Calculated properties

Compound; Space group; Case; Functional; Remark; Result
alpha-SnO; P4/nmm; substitutional F impurity at the O site next to a substitutional N impurity at the O site, charge 0, atom: Sn with 1 N at 2.16 Å, 2 O at 2.17 to 2.29 Å and 1 F at 2.44 Å, 2.2 Å from the defect; r2SCAN; -; "net Bader charge on Sn in the ground state 1.25 e; change in Sn Bader charge relative to the perfect crystal -0.07 e"
hydroxylated wurtzite ZnO(0001), with 5.6 bridging OH per nm²; -; "Sn atom (in I3Sn; bonded to 3 I, and to 2 O of the surface) of the adsorbed product of the step O-H* + SnI4 → O-SnI3* + HI, coverage 0.92 per nm²"; r2SCAN on r2SCAN+rVV10 geometries; "the slab has an unscreened polarization field; the product may have lower forms; less sure, as electrons probably drifted into a level that the hole pulls down"; "net Bader charge of the core-ionized tin atom, core-hole charge included 1.86 e; number of electrons gained by the adsorbate on core-hole formation from Bader analysis, which overestimates the charge transfer 0.39"
Nb₄N₃; I4/mmm; interstitial Sn; r2SCAN; -; "QTAIM atomic charge q(Sn) -0.55 e; magnetic moment on the Sn atom 0 μB; V_rel 21.9 Å³; minimum Sn-Nb distance 2.50 angstrom; minimum Sn-N distance 3.04 angstrom"
ZrC; Fm-3m; added Sn atom, having taken the site of one C, which it pushed off; r2SCAN; -; "QTAIM atomic charge q(Sn) -0.49 e; magnetic moment on the Sn atom 0 μB; V_rel 27.0 Å³; minimum Sn-C distance 2.23 angstrom; minimum Sn-Zr distance 2.60 angstrom"
Mo₂C; Pbcn; migration of the Sn interstitial, a < c < b; r2SCAN; -; "Bader charge of Sn in the lowest-energy configuration 0.05 e; μ(Sn) in the lowest-energy state 0 μB; defect relaxation volume in the ground state 20.8 Å³; minimum Sn-Mo distance in the ground state 2.50 angstrom; minimum Sn-C distance in the ground state 2.65 angstrom"